ordered MoS1.5Te0.5 in Cm, monoclinic, isolated sheet, 1 layer | DFT-LDA (remark: doubtful) | electron affinity: 4.9 eV
alpha-CsCl in Pm-3m, (110) surface, 11.5 Å film | DFT (PBEsol) | electron affinity: 1.0 eV
3R-CuRhO2, (11-20) facet, 6.1 Å film | PW91 | electron affinity: 4.3 eV
indium monobromide in Cmcm, orthorhombic, isolated sheet, 1 layer | rev-vdW-DF2 | electron affinity: 2.7 eV